Simulation summary

Task: estimate the DFT-PBE result for ordered MnZr0.5Ti0.5O3 (R3).
Answer: maximum spin magnetic moment on a single atom 4.287 μB

Task: estimate the DFT-PBE result for Al3CoIr2 (C2/m).
Answer: maximum spin magnetic moment on a single atom 0.211 μB

Q: What does PBE+U give for Rb2Sb2Ni2O7 (P-3m1)?
A: The maximum spin magnetic moment on a single atom is 2.050 μB.

Q: What does SCAN give for Cs2MnTe2 (Ibam) (-4.5% uniaxial strain along [010])?
A: The maximum spin magnetic moment on a single atom is 4.395 μB.

Q: What does PBE+U give for Re2CoBa4O12 (R-3m)?
A: The maximum spin magnetic moment on a single atom is 2.740 μB.

Q: What does PBE+U give for CoCu2Sr2O5 (C2)?
A: The maximum spin magnetic moment on a single atom is 2.480 μB.

Q: What does PBE+U give for Ag3Cr2Ti4O13 (C2/m)?
A: The maximum spin magnetic moment on a single atom is 2.780 μB.

Task: estimate the DFT-PBEsol result for ScNiSb (F-43m) (on the lattice of ScPtSb).
Answer: maximum spin magnetic moment on a single atom 0.000 μB